Calculated properties

* amorphous InGaZnO4 of low density (5.24 g/cm³), O atom (bonded to 2 In and 1 Zn; 2.89 Å from the defect) at interstitial H (charge -1; as H on metal; nearest metals Zn at 1.6 Å, Zn at 1.7 Å, Ga at 3.0 Å, In at 3.1 Å and Zn at 3.1 Å): DFT (r2SCAN) (remark: such values missed their lab check; a learned potential made the glass; usually not the lowest form at this charge; includes a lasting rearrangement of the glass) quadrupole coupling C_Q of ¹⁷O 5.15 MHz, field-gradient asymmetry η 0.57